Computed values

Compound	Space group	Functional	ΔE<sub>f</sub> [eV per atom]
magnesium silicon diphosphide	R-3m	DFT (PBEsol)	-0.3